First-principles data

compound & symmetry & case & functional & remark & result \\
\hline
beta-Si3N4 & P63/m & Si on N's site, on the N site with 3 Si neighbours at a mean 1.74 Å, net spin 1 μB at charge 0 and 0 μB at charge -1, in a metastable form at charge 0 & HISS & one charge is never the lowest (negative U) & mass-weighted atomic displacement between the relaxed 0 and -1 charge states 3.45 amu^½ Å; largest shift in atomic position between the relaxed 0 and -1 charge states 0.55 Å \\
Cu (copper) & Fm-3m & Mo_Cu-O_i pair, 108-site supercell, 4.12 Å apart, sharing 1 host neighbour, O beside 6 Cu & RPBE on rescaled r2SCAN geometries & not checked against measurements & pair binding energy (positive when binding is favorable) 0.072 eV \\
diamond cubic Si & Fd-3m & Cl on Si's site, in its lowest form at each charge & HSE06 & a charge isn't stable at this strain & ΔEf at -2% biaxial strain in the (001) plane, lowest-energy defect orientation, q = +2, EF = E_VBM 256 meV; ΔEf at +2% biaxial strain in the (001) plane, lowest-energy defect orientation, q = +2, EF = E_VBM 91 meV \\
interstitial hydrogen in amorphous indium zinc oxide (In:Zn = 5:1) & - & 174-atom sample no. 1 & HSE06 & a learned potential made the glass; not checked against measurements; the RPA puts such levels lower in energy & conduction band minimum minus the (+1/-1) transition level from the lowest formation energy over sites in each charge state (only the hydride included for -1) -1.23 eV; EC − ε(+1/-1) with each charge state at its lowest-energy site -0.84 eV \\
alpha-stannous oxide & - & missing Sn atom (v(Sn)), charge -2, atom: O with 3 Sn at 2.09 to 2.12 Å, 2.5 Å from the defect & r2SCAN ΔSCF & such values missed their lab check & O 1s core-level binding energy shift from the defect-free crystal -0.81 eV; initial-state O 1s binding-energy shift with respect to the pristine crystal -0.99 eV; final-state contribution to the O 1s core-level shift relative to the perfect crystal 0.18 eV \\
gas-phase reaction BH2(vinyl) → BH3 + C2H2 & - & - & transition-state theory on CCSD(T)//ωB97M-V & not checked against measurements; the saddle lies below the separated products & log10(k∞/s⁻¹) at 200 °C -6.9; log10(k∞/s⁻¹) at 300 °C -3.4; log10(k∞/s⁻¹) at 400 °C -0.9 \\
wurtzite aluminium nitride & - & Ge incorporated on the N sublattice (Ge(N)), net spin 1 μB at charge +4 and 2 μB at charge +3 & r²SCAN & one charge is never the lowest (negative U); an unsure charge correction & mass-weighted atomic displacement between the relaxed +4 and +3 charge states 4.96 amu^½ Å; largest shift in atomic position between the relaxed +4 and +3 charge states 0.52 Å \\
isolated neutral Ni–Lu diatomic system & - & lowest electronic state found, head-on collision, by centre-of-mass energy & scalar-relativistic MP2 & not checked against measurements; far from CCSD(T), as second order isn't enough & r_min at 1 eV 1.572 Å; r_min at 3 eV 1.524 Å; r_min at 10 eV 1.413 Å \\
In-Ga-Zn oxide (amorphous, 1:3:2 metal atomic ratio) & - & O atom (neighbours Ga at 1.82 Å (which has 4 O), Ga at 1.87 Å (4 O), In at 2.15 Å (5 O)), defect-free, quenched sample 7 & LAK ΔSCF on r2SCAN geometries & not checked against measurements; a learned potential made the glass & O 1s chemical shift in binding energy, referenced to the average of all O sites in the defect-free film 0.13 eV \\
(0001) face of alpha-quartz SiO2 bearing 9.7 geminal silanols per square nanometer & - & etch step (*O)2Si(OH)2 + H2O(g) + NH3(g) → (*O)Si(OH)3 + *OH + NH3(g) (H2O breaking the Si-O back bond, with NH3 as the proton's relay), 1.44 nm² cell & r2SCAN+rVV10 & - & length of the new silicon–oxygen bond in the reaction product 1.61 Å; length of the new oxygen–hydrogen bond in the reaction product 0.98 Å \\
pristine monoclinic HfO2(-111) & - & surface Hf atom (bonded to 6 O, and to O of the adsorbate; 1.3 Å below the adsorbate-free surface's top heavy atom) beside intact adsorbed MeOH, coverage 0.76 per nm² & HSE06 ΔSCF on r2SCAN+rVV10 geometries & its lab check passed, but had no case like this; its calibration, in a metal, may not carry over; less sure for a transition metal in a compound & Hf 4f7/2 core-level binding energy (CLBE, from the surface's pre-adsorption vacuum level, aligned to one measured peak) 21.64 eV \\
dissociation of adsorbed HF into adsorbed F and H on the Al-terminated γ-TiAl(110) surface & - & - & RPBE//rev-vdW-DF2 & not checked against measurements & reaction energy at infinite separation of the adsorbed species -1.44 eV \\
MoP & P-6m2 & free-standing 1.75 nm thick (0001) film, 11 atomic layers, both faces P-terminated & RPBE on rescaled r2SCAN geometries & this method missed its lab check on elements' work functions & work function 5.42 eV \\
In-Ga-Zn oxide (amorphous, 1:2:1 metal atomic ratio) & - & O atom (bonded to 2 In and 1 Ga; 3.06 Å from the defect) at an O vacancy holding one H (charge -1; as H on metal; the missing O was bonded to 1 In and 2 Ga; nearest metals In at 1.6 Å, Ga at 1.7 Å, Ga at 2.0 Å, Zn at 3.4 Å and In at 3.8 Å) & HSE06 on r2SCAN geometries & such values missed their lab check; a learned potential made the glass; metals trap two of the electrons, and in HSE06 such forms are almost never as stable as charge +1 & ¹⁷O quadrupolar coupling constant C_Q 3.98 MHz \\
gaseous CoF⁺ & - & quartet, cation of: cobalt monofluoride & ωB97X-D3(BJ) & - & E_ZPE 0.048 eV; harmonic frequency ωe 770 1/cm \\
Mg and Sn co-doped wurtzite AlN (25% and 25% of cation sites, respectively) & - & stress-free, one quasi-random Al24Mg12Sn12N48 cell & r²SCAN & the same calculation in r2SCAN+rVV10 missed its lab check & high-frequency dielectric constant perpendicular to the c axis 4.99; ε∞ parallel to c 5.22 \\
gas-phase reaction TiCp2(NH2)2 → TiCp2(NH2) + NH2 & - & - & ωB97M(2)//PBE0-D3(BJ) & not checked against measurements & bond dissociation enthalpy (BDE) at 298 K 236.9 kJ mol⁻¹ \\
bare α-Al2O3 (0001) substrate & - & surface Al atom (bonded to 3 O, and to Cl of the adsorbate; 0.4 Å above the adsorbate-free surface's top heavy atom; one of 3 alike) beside intact adsorbed TiCl4, coverage 0.73 per nm² & PBEsol ΔSCF on r2SCAN+rVV10 geometries & its lab check passed, but had no case like this; partly dissociated, with a bond stretched by over 18% & Al 2p3/2 chemical shift referenced to the substrate's own Al 2p3/2 line 0.41 eV \\
4H-carborundum & - & Y incorporated on the C sublattice (Y(C)), on the 2a site with 4 Si neighbours at a mean 1.89 Å & G0W0 from r2SCAN + r2SCAN relaxation energies & a charge may not be stable; an unsure finite-size correction; less sure for a partly filled d or f shell; the host's gap may be too narrow; not converged with the cell's size; not checked against measurements & (5+/4+) charge transition level above the VBM -0.04 eV \\
amorphous InGaZnO4 of low density (5.53 g/cm³) & - & Zn atom (bonded to 4 O; 3.55 Å from the defect) at an O vacancy holding one H (charge +1; as H on metal; the missing O was bonded to 3 In and 1 Zn; nearest metals In at 1.8 Å, In at 2.5 Å, In at 2.8 Å, In at 2.9 Å and Zn at 3.0 Å) & LAK on r2SCAN geometries & such values missed their lab check; a learned potential made the glass & electric quadrupole interaction constant C_Q(⁶⁷Zn) -21.7 MHz \\
isolated neutral Cl–Cd diatomic system & - & lowest electronic state found, relative to the separate atoms & scalar-relativistic r2SCAN & not checked against measurements & interaction energy at a separation of 1.3 Å 33.70 eV; interaction energy at a separation of 1.4 Å 21.70 eV; interaction energy at a separation of 1.5 Å 13.47 eV; interaction energy at a separation of 1.6 Å 7.856 eV; interaction energy at a separation of 1.8 Å 1.545 eV; interaction energy at a separation of 2 Å -1.116 eV \\
rutile (titania) & - & defect pair of a missing Ti atom and a missing O atom (v(Ti)–v(O)), charge -1, spin 1/2, about C1 symmetry, nucleus: O with 3 Ti at 1.95 to 1.98 Å, 2.45 Å from the atom with the most spin & HSE06 & this charge is never the stable one & principal component of A(¹⁷O) with the smallest absolute value -5.33 MHz; intermediate-magnitude principal value of the ¹⁷O hyperfine tensor -5.56 MHz; principal component of A(¹⁷O) with the largest absolute value -58.5 MHz; A_iso^core(¹⁷O) 15.1 MHz \\
reaction dmbd* + O* → CH3C(CH)C(CH2)CH3* + OH* on Ru(10-11) & - & dmbd: 2,3-dimethylbutadiene & r2SCAN+rVV10//rev-vdW-DF2 & the same calculation in rev-vdW-DF2 missed its lab check & E_act vs. separately adsorbed reactants 1.26 eV \\
electron-attachment-induced dissociation of gaseous TaO into O⁻ and a neutral tantalum atom & - & - & ωB97M-V//ωB97X-D3(BJ) & not checked against measurements; unsure, as CCSD(T) disagrees; includes a large, rough spin-orbit shift; an atom's spin-orbit lowering may be too small & thermodynamic threshold energy at 0 K 6.21 eV \\
V_O containing one H in amorphous In_1Ga_1Zn_4O_x & - & Fermi level at the conduction band minimum, against ½O2 and ½H2 & HISS & a learned potential made the glass; not checked against measurements & std. dev. of formation energy over sites, q = +1 0.38 eV \\
gaseous IrCp(thf) & - & name: (cyclopentadienyl)(tetrahydrofuran)iridium & r2SCAN-D4//ωB97X-D3(BJ) & not checked against measurements; a ground state's spin is unsure & vertical ionization energy 5.50 eV; adiabatic ionization energy 5.27 eV; EA_ad (anion is a loosely bound fragment complex) 0.33 eV; vertical detachment energy (VDE) of the anion as a loosely bound fragment complex 1.59 eV \\
adsorbate-free CoSi2(111) cut to expose an intact Si-Co-Si sandwich layer & - & surface Co atom (bonded to 7 Si, and to O of the adsorbate; 0.7 Å below the adsorbate-free surface's top heavy atom) beside intact adsorbed HCHO, coverage 0.91 per nm² & r2SCAN ΔSCF on r2SCAN+rVV10 geometries & its lab check passed, but had no case like this & Co 2p3/2 chemical shift referenced to the substrate's own Co 2p3/2 line -0.39 eV; initial-state contribution to the Co 2p3/2 core-level shift relative to the substrate peak -0.21 eV; screening component of the substrate-referenced cobalt 2p3/2 binding-energy shift -0.18 eV \\
isolated neutral Fe–Ba diatomic system & - & lowest electronic state found, spin-unrestricted & scalar-relativistic r2SCAN & - & number of spin-up minus spin-down electrons with the atoms 0.3 Å apart 2; number of spin-up minus spin-down electrons with the atoms 0.35 Å apart 2; number of spin-up minus spin-down electrons with the atoms 0.45 Å apart 2; number of spin-up minus spin-down electrons with the atoms 0.6 Å apart 2; number of spin-up minus spin-down electrons with the atoms 0.7 Å apart 0.00; number of spin-up minus spin-down electrons with the atoms 0.8 Å apart 0.00 \\
bare TiSi2 (001) substrate (C54 phase) & - & Mg atom (bonded to 7 C, and to 2 Si and Ti of the surface) of intact adsorbed MgCp2, coverage 0.64 per nm² & r2SCAN ΔSCF on r2SCAN+rVV10 geometries & not checked against measurements; the thin slab distorts; the surface is metastable, as it has a lower form; partly dissociated, with a bond stretched by over 18% & core-level Mg 2p3/2 binding-energy shift (relative to Mg bonded to 10 C in gaseous MgCp2, after adding the adsorbate-free surface's work function) -2.03 eV; initial-state part of the Mg 2p3/2 shift (relative to Mg bonded to 10 C in gaseous MgCp2, after adding the adsorbate-free surface's work function) 0.58 eV; final-state (screening) part of the Mg 2p3/2 shift (relative to Mg bonded to 10 C in gaseous MgCp2, after adding the adsorbate-free surface's work function) -2.61 eV \\
pristine molybdenum (110) substrate & - & O atom (bonded to H and C, and to Mo of the surface) of intact adsorbed tBuCOOH, coverage 0.89 per nm² & r2SCAN+rVV10 & - & bond distance R(O–H) 0.97 Å; bond distance R(O–C) 1.44 Å; adsorbate–surface O–Mo bond length 2.23 Å; height h above the top non-H atom of the adsorbate-free slab 2.2 Å \\
isolated neutral Zr–Pb diatomic system & - & lowest electronic state found, relative to the separate atoms & scalar-relativistic CCSD(T) & not checked against measurements; lacks spin-orbit coupling, which matters here; less sure, as one determinant describes the pair poorly & interaction energy at a separation of 1.8 Å 11.40 eV; interaction energy at a separation of 2.6 Å -1.561 eV \\
ZrO2 (zirconium oxide) & P42/nmc & tetragonal structure, in shear on (010) along [100], other stresses relaxed & r²SCAN & - & small-strain shear modulus 171 GPa \\